At the vdW-DF3-opt1 level, rhombohedral La2STe (R-3m) shows an electronic density of states near the Fermi level (within about 0.2 eV) of 0.421 states/eV per atom and a Fermi velocity averaged over the Fermi surface of 3.630 10⁵ m/s. According to BEEF-vdW, cubic vanadium dioxide (Fm-3m) has an electronic density of states near the Fermi level (within about 0.2 eV) of 0.713 states/eV per atom, a Fermi velocity averaged over the Fermi surface of 1.351 10⁵ m/s, a spin polarization near the Fermi level of 99.99 % and a maximum local spin moment of 1.140 μB. At the DFT (PBEsol) level, monoclinic intermetallic Pd4AuAgSn4 (Pm) shows an electronic density of states near the Fermi level (within about 0.2 eV) of 0.351 states/eV per atom, a shear modulus (VRH average) of 27.80 GPa, an E_VRH of 77.44 GPa, an isotropic Poisson ratio (VRH) of 0.393, a v_L (polycrystal) of 3.875 km/s and a polycrystalline transverse sound velocity of 1.628 km/s. At the vdW-DF-cx level, orthorhombic zirconium iridium silicide (ZrIr2Si) (Cmcm) (-2.25% isotropic strain within the (010) plane) shows an electronic density of states near the Fermi level (within about 0.2 eV) of 0.562 states/eV per atom. At the DFT (PBEsol) level, hexagonal intermetallic Au2InGa2 (P63/mmc) (+3% uniaxial deformation along [0001]) shows an electronic density of states near the Fermi level (within about 0.2 eV) of 0.316 states/eV per atom and a σ_uniaxial (tensile > 0) of 3.687 GPa. At the WC level, ScCuZnAl (F-43m) shows an electronic density of states near the Fermi level (within about 0.2 eV) of 0.290 states/eV per atom and a Fermi velocity averaged over the Fermi surface of 8.044 10⁵ m/s. At the HSE12s level, orthorhombic intermetallic Ni6Cu2Zn (Fmmm) (remark: doubtful: it relaxed to a cell whose proportions differ from the given one's by over 8%) shows an electronic density of states near the Fermi level (within about 0.2 eV) of 0.258 states/eV per atom, a spin polarization near the Fermi level of -15.22 % and a maximum local spin moment of 1.023 μB. At the HSE06 hybrid DFT level, hexagonal intermetallic MnFe (P-6m2) (P-6m2-type order, 56% pairs of dissimilar atoms) shows an electronic density of states near the Fermi level (within about 0.2 eV) of 0.693 states/eV per atom. According to rev-vdW-DF2, 1T-TaS2 (P-3m1) (-1% uniaxial strain along [11-20]) has an electronic density of states near the Fermi level (within about 0.2 eV) of 0.479 states/eV per atom, a Fermi velocity averaged over the Fermi surface of 5.457 10⁵ m/s, a strain energy of 1.022 meV per atom and a σ_uniaxial (tensile > 0) of -1.686 GPa. According to HSE06 hybrid DFT, monoclinic SbSe2Sn (P21/m) has an electronic density of states near the Fermi level (within about 0.2 eV) of 0.145 states/eV per atom. At the AM05 level, tetragonal hafnium palladium nickel germanide (HfPd2NiGe2) (P-4m2) shows an electronic density of states near the Fermi level (within about 0.2 eV) of 0.666 states/eV per atom. According to BLYP, HfIr5Al4 (P4/mmm) (+2.25% uniaxial strain along [001]) has an electronic density of states near the Fermi level (within about 0.2 eV) of 0.221 states/eV per atom.